First-principles data

DyY3V4O16 [C222, #21] by r2SCAN meta-GGA => energy spacing of the two uppermost valence bands 0.03 eV
CsP7 [Pbcm] by r2SCAN+rVV10 => mean Bader effective charge QB of Cs 0.81 e, mean Bader effective charge QB of P -0.12 e
C15H13Cl2N3O5 [Cc] by r2SCAN+rVV10 => per-atom electron population of the occupied C(2p) states 2.6, occupied C 2p band center relative to the valence band maximum -5.41 eV, per-atom electron population of the occupied H(1s) states 0.6, occupied H 1s band center relative to the valence band maximum -5.51 eV, per-atom electron population of the occupied O(2p) states 4.4, occupied O 2p band center relative to the valence band maximum -3.78 eV
Zr2V3Mn [R-3m] by r2SCAN meta-GGA => dNN(V–Mn) 2.58 Å, dNN(Zr–V) 3.02 Å